formula & symmetry & functional & cell volume per atom [A^3/atom] \\
\hline
SnMoSe4 & I41md & r²SCAN & 25 \\